{"formula": "strontium iridium palladium germanide Sr2IrPd3Ge4", "sg": "P-4m2", "xc": "DFT-r2SCAN", "mean atomic volume [A^3/atom]": 19.4}
{"formula": "Ag2NiI4", "sg": "Fmm2", "xc": "r2SCAN+U+rVV10", "electron density-of-states effective mass [m_e]": 15, "conduction-band effective DOS at 300 K [cm^-3]": 1.5e+21, "E(next same-spin CB) − E(lowest CB) [eV]": 0.01, "m_h [m_e]": 0.64, "hole DOS mass m_dh [m_e]": 0.79, "effective DOS N_v (T = 300 K) [cm^-3]": 1.8e+19}
{"formula": "strontium copper manganese sulfide SrCuMnS3", "sg": "P2_1/m", "xc": "DFT-r2SCAN", "d ln μ/d ln V of the magnetic moment μ": 0.44, "modulus of hydrostatic compression [GPa]": 52.3}
{"formula": "rubidium lithium nickel fluoride Rb2LiNiF6", "sg": "I4/mmm", "xc": "DFT-HSE06", "largest magnitude of the magnetisation integrated over one Ni-centred atomic sphere [μB]": 0.86}